DFT results

## amorphous HfO (atomic ratio Hf:O = 33.3:66.7), substitutional iron impurity at the hafnium site, mean across sites
HSE results
remark: this method failed its lab check; a learned potential made the glass
Anderson effective correlation energy U for the -1 charge state: 2.19 eV
Anderson effective correlation energy U for the -2 charge state: 2.17 eV

## amorphous LaAlO3, Bi on La's site, mean over sites
HSE results
remark: this method failed its lab check; a learned potential made the glass
Anderson effective correlation energy U for the 0 charge state: 3.28 eV

## amorphous LaSiO (atomic ratio La:Si:O = 18.2:18.2:63.6), interstitial silver, mean across sites
HSE results
remark: this method failed its lab check; a learned potential made the glass
Anderson effective correlation energy U for the +1 charge state: 3.60 eV
Anderson effective correlation energy U for the 0 charge state: -0.45 eV

## amorphous HfSiO (atomic ratio Hf:Si:O = 16.7:16.7:66.7), substitutional chromium impurity at the hafnium site, mean across sites
HSE results
remark: this method failed its lab check; a learned potential made the glass
Anderson effective correlation energy U for the 0 charge state: 1.29 eV
Anderson effective correlation energy U for the -1 charge state: 2.21 eV

## amorphous Si2N2O, O vacancy, mean over sites
HSE results
remark: this method failed its lab check in oxides; a learned potential made the glass; only 5 of 12 sites gave a value
Anderson effective correlation energy U for the 0 charge state: 2.73 eV

## amorphous ZrSiO (atomic ratio Zr:Si:O = 16.7:16.7:66.7), interstitial silver, mean across sites
HSE results
remark: this method failed its lab check; a learned potential made the glass; only 1 of 6 sites gave a value
Anderson effective correlation energy U for the +2 charge state: 0.17 eV

## amorphous InO (atomic ratio In:O = 40:60), substitutional nitrogen impurity at the oxygen site, mean across sites
HSE results
remark: this method failed its lab check; a learned potential made the glass
Anderson effective correlation energy U for the 0 charge state: -0.31 eV

## amorphous Si<sub>3</sub>N<sub>4</sub>, interstitial gold, mean across sites
HSE results
remark: this method failed its lab check in oxides; a learned potential made the glass; only 3 of 6 sites gave a value
Anderson effective correlation energy U for the +2 charge state: 0.48 eV

## amorphous HfAl2O5, Cu on Al's site, mean over sites
HSE results
remark: this method failed its lab check; a learned potential made the glass
Anderson effective correlation energy U for the -1 charge state: 2.57 eV

## amorphous AlN (atomic ratio Al:N = 50:50), interstitial copper, mean across sites
HSE results
remark: this method failed its lab check in oxides; a learned potential made the glass; only 1 of 6 sites gave a value
Anderson effective correlation energy U for the +2 charge state: 1.35 eV

## amorphous Ta2O5, Ni on Ta's site, mean over sites
HSE results
remark: this method failed its lab check; a learned potential made the glass; only 3 of 6 sites gave a value
Anderson effective correlation energy U for the -3 charge state: 2.90 eV

## amorphous SnO (atomic ratio Sn:O = 33.3:66.7), substitutional manganese impurity at the tin site, mean across sites
HSE results
remark: this method failed its lab check; a learned potential made the glass
Anderson effective correlation energy U for the -1 charge state: 1.39 eV